r2SCAN gives As₃CsO₁₂Zr₂ (space group R3̄c) an effective LO phonon energy ħω_LO of 62 meV. r2SCAN+rVV10 and r2SCAN gives Ge₃O₉Sb₂ (space group P6₃/m) an effective LO phonon energy ħω_LO of 62 meV. r2SCAN predicts that Ga2Se2S (space group Cc) has an effective LO phonon energy ħω_LO of 27 meV. r2SCAN gives BrNd₃S₈Si₂ (space group C2/c) an effective LO phonon energy ħω_LO of 26 meV. r2SCAN+rVV10 and r2SCAN predicts that Ba₅OP₂S (space group Cmc2₁) has an effective LO phonon energy ħω_LO of 27 meV. r2SCAN+rVV10 and r2SCAN gives ordered SnTe₀.₅S₁.₅ (space group C2/m) an effective LO phonon energy ħω_LO of 31 meV. r2SCAN gives Ag₃Cu₃P₂S₈ (space group P1) an effective LO phonon energy ħω_LO of 30 meV. r2SCAN+rVV10 and r2SCAN predicts that BiCdISe₂ (space group C2/m) has an effective LO phonon energy ħω_LO of 16 meV. r2SCAN gives SrGaGeH (space group P3m1) an effective LO phonon energy ħω_LO of 40 meV. r2SCAN+rVV10 and r2SCAN gives YAlTe3 (space group Ama2) an effective LO phonon energy ħω_LO of 25 meV. r2SCAN+rVV10 and r2SCAN gives Se₂Si (space group I4/mcm) an effective LO phonon energy ħω_LO of 50 meV. r2SCAN predicts that ZrRhBi (space group F-43m) has an effective LO phonon energy ħω_LO of 28 meV. r2SCAN+rVV10 and r2SCAN gives BaS₄Ti (space group C2/c) an effective LO phonon energy ħω_LO of 26 meV. r2SCAN+rVV10 and r2SCAN gives Br₃OPa (space group C2/m) an effective LO phonon energy ħω_LO of 37 meV. r2SCAN predicts that BaV2O6 (space group C2/m) has an effective LO phonon energy ħω_LO of 53 meV. r2SCAN+rVV10 and r2SCAN predicts that NSbSr₄Te (space group Cmcm) has an effective LO phonon energy ħω_LO of 28 meV. r2SCAN predicts that B₄S₇Sn (space group Pmn2₁) has an effective LO phonon energy ħω_LO of 24 meV. r2SCAN+rVV10 and r2SCAN predicts that hexagonal In₂S₄Zn (space group P3̄m1) has an effective LO phonon energy ħω_LO of 32 meV. r2SCAN gives Ca2LaBiO6 (space group R-3) an effective LO phonon energy ħω_LO of 60 meV. r2SCAN predicts that Cu₆NbSe₈V (space group P4̄2m) has an effective LO phonon energy ħω_LO of 28 meV. r2SCAN+rVV10 and r2SCAN gives Se₂Zr (space group P6₃mc) an effective LO phonon energy ħω_LO of 27 meV. r2SCAN+rVV10 and r2SCAN gives BaLaAgTeSe2 (space group Cmcm) an effective LO phonon energy ħω_LO of 18 meV. r2SCAN predicts that Al₅P₃Se₃ (space group Pmm2) has an effective LO phonon energy ħω_LO of 45 meV. r2SCAN+rVV10 and r2SCAN gives ScAsS3 (space group Pnma) an effective LO phonon energy ħω_LO of 31 meV.